First-principles data

When the reaction [C2H3O2]* + Ru(PhEt)(Et-chd) → [C2H3O2]Ru(PhEt)* + Et-chd (Ru(PhEt)(Et-chd) = (1-ethyl-1,4-cyclohexadiene)(ethylbenzene)ruthenium) at a full inhibitor layer of acetic acid (bound by AcOH → C2H3O2* + ½ H2; 7.6 per nm²) on bare Ru(0001) surface (10 Pa gas pressure, 1.57 nm² cell) is calculated with transition-state theory on optB88-vdW//r²SCAN+rVV10 (remark: not checked against measurements; a higher saddle may lie on the way; from a constrained structure, not a true saddle; with estimated vibrations), the lg(r_net / s⁻¹) per site, competing pathways excluded, T = 150 °C is -30.8, the lg(r_net / s⁻¹) per site, competing pathways excluded, T = 250 °C is -25.0 and the lg(r_net / s⁻¹) per site, competing pathways excluded, T = 350 °C is -21.0.